Computed values

formula, system, functional, remark, result
In2O3 (Ia-3) with Bi on 6.25% of the In sites (1.9×10²¹ cm⁻³), "periodic array of neutral dopants, site beside 6 O, at the undoped r2SCAN lattice, site symmetry -3, no spin-orbit coupling", TASK on r2SCAN geometries, "not checked against measurements; another form is close in energy, and other methods may prefer it", "VBM energy of the doped crystal relative to the pristine VBM, after alignment at the host cores -0.051 eV; Bloch character retained by the valence band edge 95 %; Bi character of the VBM 0.4 %"
GaAs (F-43m) with a substitutional phosphorus concentration of 1.4×10²¹ cm⁻³ (6.25% of the arsenic sublattice), "periodic charge-neutral doping, pristine r2SCAN lattice constants, SOC not included", TASK on r2SCAN geometries, not checked against measurements, "VBM energy of the doped crystal relative to the pristine VBM, after alignment at the host cores -0.017 eV; Bloch character retained by the valence band edge 99 %; P character of the VBM 3.9 %; ΔEC on doping (host-core aligned) 0.019 eV; unfolded weight at the conduction band edge Ec 100 %; fraction of the conduction band edge state on phosphorus 3.2 %"
"In-doped GaP (F-43m, 7.7×10²⁰ cm⁻³, 3.12% of Ga sites substituted)", "periodic charge-neutral doping, pristine r2SCAN lattice constants, SOC not included", TASK on r2SCAN geometries, not checked against measurements, "VBM energy of the doped crystal relative to the pristine VBM, after alignment at the host cores 0.020 eV; Bloch character retained by the valence band edge 99 %; In character of the VBM 1.2 %; ΔEC on doping (host-core aligned) 0.006 eV; unfolded weight at the conduction band edge Ec 99 %; fraction of the conduction band edge state on indium 1.6 %"
"C-doped InSb (F-43m, 9.0×10²⁰ cm⁻³, 6.25% of In sites substituted)", "non-SOC calculation, ordered array of charge-neutral dopants, undoped r2SCAN+rVV10 cell parameters", HSE06 on r2SCAN geometries, not checked against measurements; its carriers are neither clearly free nor bound, "VBM energy of the doped crystal relative to the pristine VBM, after alignment at the host cores -0.052 eV; Bloch character retained by the valence band edge 89 %; C character of the VBM 1.1 %"
R3m phase of InGaZnO4 with antimony impurities occupying 6.25% of the gallium lattice sites (7.7×10²⁰ per cm³), "Ga/Zn layer-ordered crystal, charge-neutral dopants repeated periodically, cell at the pristine-host r2SCAN lattice, dopant site 3m, spin-orbit omitted", LAK on r2SCAN geometries, "not checked against measurements; another form is close in energy, and other methods may prefer it", "VBM energy of the doped crystal relative to the pristine VBM, after alignment at the host cores -0.001 eV; Bloch character retained by the valence band edge 98 %; Sb character of the VBM 0.1 %"
Zr-doped α-Ga2O3 (R-3c) with 3.12% of the Ga sites substituted (1.3×10²¹ cm⁻³), "periodic charge-neutral doping, pristine r2SCAN lattice constants, SOC not included", LAK on r2SCAN geometries, not checked against measurements, "VBM energy of the doped crystal relative to the pristine VBM, after alignment at the host cores -0.064 eV; Bloch character retained by the valence band edge 96 %; Zr character of the VBM 0.1 %; ΔEC on doping (host-core aligned) 0.065 eV; unfolded weight at the conduction band edge Ec 96 %; fraction of the conduction band edge state on zirconium 0.4 %"
InGaZnO4 (R3m) with Sb on 11.1% of the Zn sites (1.4×10²¹ cm⁻³), "crystal with Ga and Zn in separate layers, periodic array of neutral dopants, at the undoped r2SCAN lattice, site symmetry m, no spin-orbit coupling", HSE06 on r2SCAN geometries, "not checked against measurements; another form is close in energy, and other methods may prefer it", "VBM energy of the doped crystal relative to the pristine VBM, after alignment at the host cores -0.150 eV; Bloch character retained by the valence band edge 73 %; Sb character of the VBM 0.2 %; ΔEC on doping (host-core aligned) 0.336 eV; unfolded weight at the conduction band edge Ec 66 %; fraction of the conduction band edge state on antimony 11 %"
BP (F-43m) with a substitutional tin concentration of 2.7×10²¹ cm⁻³ (6.25% of the boron sublattice), "periodic charge-neutral doping, pristine r2SCAN lattice constants, SOC not included", r2SCAN, not checked against measurements, "VBM energy of the doped crystal relative to the pristine VBM, after alignment at the host cores 0.073 eV; Bloch character retained by the valence band edge 89 %; Sn character of the VBM 7.1 %; ΔEC on doping (host-core aligned) -0.214 eV; unfolded weight at the conduction band edge Ec 88 %; fraction of the conduction band edge state on tin 9.9 %"